Computed values

bare Cu(111), reaction HfCl4 → HfCl3* + Cl* at a full inhibitor layer of diethyl disulfide (bound by Et2S2 → 2 C2H5S*; 2.7 per nm²), less one molecule per cell,, 1.48 nm² cell, gas at 10 Pa
functional: transition-state theory on optB88-vdW//r2SCAN+rVV10
remark: not checked against measurements; the inhibitors move aside, over an unknown barrier; the reference layer relaxed to a lower form; with estimated vibrations
Arrhenius activation energy of the reaction from the adsorbed state (250 °C): 0.62 eV
log10 of the rate constant of the reaction from the adsorbed state in s⁻¹ (250 °C): 7.1
log10 of the reverse rate constant in s⁻¹ (250 °C): 8.5
log10 of the forward rate per site in s⁻¹, ignoring the reverse reaction (250 °C): 4.1

a-SiO2 slab with 4.1 surface OH per nm², reaction O-H* + Mn(iPr-amd)2 → O-Mn(iPr-amd)* + HiPr-amd (Mn(iPr-amd)2 = bis(N,N'-diisopropylacetamidinato)manganese) at a full inhibitor layer of (dimethylamino)trimethylsilane (bound by SiMe3(NMe2) + H* → SiC3H9* + C2H7N; 2.8 per nm²), less one molecule per cell,, 1.45 nm² cell, gas at 10 Pa
functional: transition-state theory on optB88-vdW//r2SCAN+rVV10
remark: not checked against measurements; one patch of a glass that a learned potential made; the slab has a lower form; with estimated vibrations
log10 of the reverse rate constant in s⁻¹ (250 °C): 4.6
log10 of the rate constant of desorption of the gaseous product in s⁻¹ (250 °C): 11.3
log10 of the reaction probability per collision (250 °C): -3.7

a-HfO2 slab with 6.7 surface OH per nm², reaction C5H9O2* + H2O → tBuCOOH + OH* at a full inhibitor layer of pivalic acid (bound by tBuCOOH + OH* → C5H9O2* + H2O; 3.3 per nm²), 1.19 nm² cell
functional: HSE06-D3(BJ)//r2SCAN+rVV10
remark: r2SCAN+rVV10 missed its lab check on layers' densities and losses; a higher saddle may lie on the way; includes a rearrangement of the surface; one patch of a glass that a learned potential made
activation barrier (from the adsorbed state): 1.10 eV

clean (100)-oriented TiN surface, reaction Ru(acac)2(CO)2 → C12H13O6Ru* + H* (by C-H scission, with the H going to the surface's N; Ru(acac)2(CO)2 = bis(acetylacetonato)dicarbonylruthenium), 1.78 nm² cell
functional: r2SCAN+rVV10
remark: this method missed its lab check on barriers; the adsorbed molecule has a nearly broken bond
activation barrier (from the adsorbed state): 1.42 eV

bare W(110) surface, reaction SiH2(NEt2)2 → SiH(NEt2)2* + H* (SiH2(NEt2)2 = bis(diethylamino)silane) at a full inhibitor layer of aniline (bound by aniline → C6H6N* + ½ H2; 2.7 per nm²), 1.48 nm² cell
functional: r2SCAN+rVV10
remark: not checked against measurements
reaction energy (from the separated reactants to the adsorbed products): -0.78 eV

bare Ru(0001) surface, reaction Ru(tmm)(CO)3 → C7H5O3Ru* + H* (by C-H scission; Ru(tmm)(CO)3 = tricarbonyl(trimethylenemethane)ruthenium) at a full inhibitor layer of butylsilane (bound by SiH3(nBu) → SiC4H10* + H2; 6.3 per nm²), less one molecule per cell,, 1.57 nm² cell
functional: optB88-vdW//r2SCAN+rVV10
remark: not checked against measurements; from a constrained structure, not a true saddle; the inhibitors move aside, over an unknown barrier; the reference layer relaxed to a lower form
transition-state energy (relative to the separated reactants): 4.77 eV
activation barrier (from the adsorbed state): 5.34 eV
shift of the transition-state energy by the inhibitor (inhibited less uninhibited surface, each at its best site): 7.49 eV